compound  space group  case  method  result
Pt1 V3 Zr2  P6_3/mmc  -  DFT-PBEsol  ΔHf -0.44 eV per atom
N1 Sn1 Ti2  P6_3/mmc  (11-20) slab, film thickness 6.3 Å  DFT-HSE06  N(E) within ~0.2 eV of EF 0.289 states/eV per atom